## BiSb3STeSe4 in Cm, #8
MACE-MPA-0 (machine-learned potential) results
remark: doubtful: it includes the strain energy of another functional's geometry
energy of mixing from BiSb3STe5 and BiSb3SSe5 in the Cm structure: -7.387 meV/atom

## BiSb3STe2Se3 in Cm, #8
r2SCAN+D3(BJ) results
remark: doubtful: it includes the strain energy of another functional's geometry
energy of mixing from BiSb3STe5 and BiSb3SSe5 in the Cm structure: 21.34 meV/atom